{"compound": "aqueous conversion of [Pb(H2PO4)(H2O)4]⁺ (roughly square pyramidal, singlet, ligand bound by 1 phosphoryl O, protonated at phosphoryl O ×2) to [Pb(H2PO4)(H2O)5]⁺ (pentagonal pyramidal, singlet, ligand bound by 1 phosphoryl O, protonated at phosphoryl O ×2)", "system": "balanced by liquid water; ligand, in any protonation state: phosphate", "method": "PBE0-D3(BJ)/SMD//B3LYP-D4 with no outer waters", "remark": "not checked against measurements", "standard Gibbs energy change at 25 °C [kJ/mol]": 9.6}